{"compound": "Ca2LaTaN4", "space_group": "Pmn21", "method": "r2SCAN", "static εr": 13.0}